Calculations on HfSiGe2 (P-4m2) with DFT (PBEsol) yield a lowest optical phonon frequency at Γ (imaginary shown as negative) of -36.62 cm-1. Calculations on Zr2BiNaO6 (R3) (+2% biaxial strain in the (10-10) plane, other dimensions held) with r2SCAN meta-GGA yield a lowest optical phonon frequency at Γ (imaginary shown as negative) of 88.01 cm-1, an average ε_∞ of 4.650 and a long-wavelength refractive index n_∞ averaged over polarisation directions of 2.156. With DFT (PBEsol), we obtain for ScAg2Cd (Fm-3m) a lowest optical phonon frequency at Γ (imaginary shown as negative) of 96.40 cm-1. With PW91, we obtain for rock-salt PbSe (Fm-3m) (+0.8% biaxial strain in the (001) plane) a lowest optical phonon frequency at Γ (imaginary shown as negative) of 23.87 cm-1. Calculations on CuAu-ordered GaP0.5As0.5 (+1% biaxial strain in the (100) plane) with DFT (PBE) yield a lowest optical phonon frequency at Γ (imaginary shown as negative) of 89.33 cm-1. Calculations on ordered Si0.5Ge0.5 (Pmma) (+2.4% biaxial strain in the (100) plane) with DFT-LDA yield a lowest optical phonon frequency at Γ (imaginary shown as negative) of 100.7 cm-1. Calculations on TaP (tantalum monophosphide) (I4_1md) (-2.4% uniaxial strain along [100], other dimensions held) with r2SCAN meta-GGA yield a lowest optical phonon frequency at Γ (imaginary shown as negative) of 144.7 cm-1. With PET-MAD-S 1.6 (machine-learned potential), we obtain for In2B2N3P (Cm) a lowest optical phonon frequency at Γ (imaginary shown as negative) of -386.2 cm-1. Calculations on Cd3Na2Te4 (P-43m) with AM05 yield a lowest optical phonon frequency at Γ (imaginary shown as negative) of 36.73 cm-1. With DFT (PBE), we obtain for Ta2Si (Fm-3m) a lowest optical phonon frequency at Γ (imaginary shown as negative) of 113.8 cm-1. Calculations on ordered PbSe0.5Te0.5 (P4/mmm) (+0.75% uniaxial strain along [110]) with PET-OMAD-S (machine-learned potential) yield a lowest optical phonon frequency at Γ (imaginary shown as negative) of -39.09 cm-1. With PET-OMat-S (machine-learned potential), we obtain for a nanosheet of VS2 (vanadium(IV) sulfide) a lowest optical phonon frequency at Γ (imaginary shown as negative) of 207.0 cm-1. With DFT (PBEsol), we obtain for BaCl2 (Pnma) a lowest optical phonon frequency at Γ (imaginary shown as negative) of 32.37 cm-1, an average ε_∞ of 3.394 and a long-wavelength refractive index n_∞ averaged over polarisation directions of 1.842. Measurements on it find a refractive index of 1.736 (α). Calculations on ScInAl2O6 (Cm) with MACE-MPA-0+D3(BJ) (machine-learned potential) yield a lowest optical phonon frequency at Γ (imaginary shown as negative) of 94.65 cm-1. Calculations on ordered Ta0.75Nb0.25 (Fm-3m) with DFT (PBEsol) yield a lowest optical phonon frequency at Γ (imaginary shown as negative) of 128.2 cm-1. Calculations on InAgRbCsF6 (F-43m) with PET-MAD-S 1.6 (machine-learned potential) yield a lowest optical phonon frequency at Γ (imaginary shown as negative) of -39.67 cm-1. Calculations on YRbCs2F6 (Fm-3m) with DFT-LDA yield a lowest optical phonon frequency at Γ (imaginary shown as negative) of -90.39 cm-1, an average ε_∞ of 2.316, a long-wavelength refractive index n_∞ averaged over polarisation directions of 1.522 and a birefringence (n_e − n_o) of 0.000. Calculations on SnHfS2Se2 (P3m1) (-2.25% uniaxial strain along [11-20], other dimensions held) with SevenNet-l3i5+D3(BJ) (machine-learned potential) yield a lowest optical phonon frequency at Γ (imaginary shown as negative) of 20.36 cm-1. With PET-OMAD-S (machine-learned potential), we obtain for Ta2Zr3MoC6 (P3m1) a lowest optical phonon frequency at Γ (imaginary shown as negative) of 75.30 cm-1. With DFT (PBE), we obtain for MgZnO2 (R-3m) (-1.6% biaxial strain in the (0001) plane) a lowest optical phonon frequency at Γ (imaginary shown as negative) of 158.5 cm-1, an average ε_∞ of 4.010, a long-wavelength refractive index n_∞ averaged over polarisation directions of 2.002 and a birefringence (n_e − n_o) of 0.000. Calculations on NbTiGe2 (Cmmm) with MACE-MPA-0 (machine-learned potential) yield a lowest optical phonon frequency at Γ (imaginary shown as negative) of -50.21 cm-1. Calculations on Ti2ZrHfO8 (Cmm2) (-1% uniaxial strain along [100]) with PET-MAD-S 1.6 (machine-learned potential) yield a lowest optical phonon frequency at Γ (imaginary shown as negative) of -36.45 cm-1. With r2SCAN meta-GGA, we obtain for a nanosheet of GaTe (gallium monotelluride) (+1.5% biaxial strain in its plane) a lowest optical phonon frequency at Γ (imaginary shown as negative) of 46.27 cm-1. Calculations on a sheet of ZrAsBr (+1% biaxial strain in its plane) with DFT (PBEsol) yield a lowest optical phonon frequency at Γ (imaginary shown as negative) of 89.71 cm-1. With MACE-MPA-0 (machine-learned potential), we obtain for RuZrGe2Si2 (C2) a lowest optical phonon frequency at Γ (imaginary shown as negative) of -25.18 cm-1. With DFT (PBE), we obtain for Zn5SSe3Te (Imm2) (-1.6% biaxial strain in the (001) plane) a lowest optical phonon frequency at Γ (imaginary shown as negative) of 45.20 cm-1. Calculations on Li2SbPO6 (R-3) with vdW-DF-C09 yield a lowest optical phonon frequency at Γ (imaginary shown as negative) of 107.9 cm-1. With GFN1-xTB (tight binding), we obtain for Ga2AlP2As (P3m1) a lowest optical phonon frequency at Γ (imaginary shown as negative) of 54.50 cm-1. With DFT (PBEsol), we obtain for CdNa2Se2 (Ibam) a lowest optical phonon frequency at Γ (imaginary shown as negative) of 44.17 cm-1. With EAM (force field), we obtain for NiCo3Fe4 (P4/mmm) a lowest optical phonon frequency at Γ (imaginary shown as negative) of 78.08 cm-1. With PET-OMAD-S (machine-learned potential), we obtain for γ-molybdenum monocarbide (P-6m2) (+2.25% shear strain between [1-100] and [11-20]) a lowest optical phonon frequency at Γ (imaginary shown as negative) of 577.6 cm-1. With PET-OMAD-S+D3(BJ) (machine-learned potential), we obtain for InGaSb2 (P3m1) a lowest optical phonon frequency at Γ (imaginary shown as negative) of 26.46 cm-1.